Simulation summary

r²SCAN on HSE06 geometries gives a pair made of F replacing O and Cl replacing O (FO–ClO) in α-aluminum oxide (charge +1, spin 1/2, about C1 symmetry, nucleus: O with 4 Al at 1.87 to 1.99 Å, 3.9 Å from the atom with the most spin) (remark: this charge is never the stable one; the sign means little, as η is near 1) a quadrupole coupling eQVzz/h of ¹⁷O of 2.52 MHz. DD-PBE0 on HSE06 geometries predicts that a pair made of an O-site vacancy and Sc replacing Hf (VO–ScHf) in m-hafnia (charge 0, spin 1/2, on the O site with 3 Hf at a mean 2.08 Å, about C1 symmetry, nucleus: O with 3 Hf at 2.05 to 2.11 Å, 2.11 Å from the atom with the most spin) (remark: the sign means little, as η is near 1) has a quadrupole coupling eQVzz/h of ¹⁷O of -1.34 MHz.